Calculated properties

r2SCAN+rVV10 run on RhAsO (P213) finished: principal component of the electric field gradient at the arsenic nucleus = 24.59 10²¹ V/m², As quadrupolar asymmetry parameter η_Q = 0.00, nuclear quadrupole resonance frequency of arsenic-75 = 92.47 MHz, C_Q(⁷⁵As) = 184.93 MHz
r2SCAN+rVV10 run on K2GeAs2 (Ibam) finished: principal component of the electric field gradient at the arsenic nucleus = -22.36 10²¹ V/m², As quadrupolar asymmetry parameter η_Q = 0.75, nuclear quadrupole resonance frequency of arsenic-75 = 91.7 MHz, C_Q(⁷⁵As) = 168.14 MHz
r2SCAN+rVV10 run on KAlAs2 (P42/mnm) finished: principal component of the electric field gradient at the arsenic nucleus = 27.61 10²¹ V/m², As quadrupolar asymmetry parameter η_Q = 0.19, nuclear quadrupole resonance frequency of arsenic-75 = 104.47 MHz, C_Q(⁷⁵As) = 207.64 MHz
r2SCAN+rVV10 run on K2PtAs2 (Cmcm) finished: principal component of the electric field gradient at the arsenic nucleus = 16.75 10²¹ V/m², As quadrupolar asymmetry parameter η_Q = 0.67, nuclear quadrupole resonance frequency of arsenic-75 = 67.57 MHz, C_Q(⁷⁵As) = 125.98 MHz
r2SCAN+rVV10 run on Cs2As2P (Fmmm) finished: principal component of the electric field gradient at the arsenic nucleus = -19.26 10²¹ V/m², As quadrupolar asymmetry parameter η_Q = 0.67, nuclear quadrupole resonance frequency of arsenic-75 = 77.66 MHz, C_Q(⁷⁵As) = 144.8 MHz
r2SCAN+rVV10 run on NaAsS2 (P21/c) finished: principal component of the electric field gradient at the arsenic nucleus = -19.70 10²¹ V/m², As quadrupolar asymmetry parameter η_Q = 0.53, nuclear quadrupole resonance frequency of arsenic-75 = 77.5 MHz, C_Q(⁷⁵As) = 148.2 MHz